Simulation summary

Al<sub>5</sub>Se<sub>8</sub>(001) surface (space group F-43m, No. 216), 15.6 Å thin film
functional: DFT (LDA)
average DOS within approximately ±0.2 eV of the Fermi level: 0.324 states/eV per atom